1. IrScSb (F-43m, No. 216): r²SCAN+rVV10 bulk modulus 140 GPa
2. LiCu6Zn3 (P21/m): r2SCAN calculated band gap 0.0 eV
3. In4Te3 (Pnnm, No. 58), F interstitial: the study of a defect in HSE06 (with r²SCAN+rVV10's lattice and size correction) depth of the defect donor level from the conduction band edge (HSE06 hybrid functional) 0.06 eV, HSE06 defect acceptor level above the VBM 0.46 eV, deepest defect level from the nearest band edge (HSE06) 0.06 eV
4. MnCoN2 (R3m, No. 160): r2SCAN bulk modulus 142 GPa